Simulation summary

Calculations on HfNiH3 (Cmcm) with r2SCAN, harmonic yield a nickel mean force constant ⟨F⟩ calculated with r2SCAN of 137 N/m. With r2SCAN, harmonic, we obtain for Sc2NiAs (Amm2) a nickel mean force constant ⟨F⟩ calculated with r2SCAN of 78 N/m.